Calculated properties

monoclinic zirconium(IV) oxide, Cl_O–F_i, charge +1, spin 1/2, on the O site with 3 Zr at a mean 2.09 Å, about C1 symmetry, nucleus: O with 4 Zr at 2.17 to 2.26 Å, 2.66 Å from the atom with the most spin by DD-PBE0 on HSE06 geometries (remark: this charge is never the stable one) → isotropic ¹⁷O hyperfine coupling a -7.78 MHz, axial ¹⁷O hyperfine coupling b (A∥ = a + 2b) -4.23 MHz, quadrupole coupling eQVzz/h of ¹⁷O -0.80 MHz, net spin on the atom (in its Voronoi cell) 0.023 electrons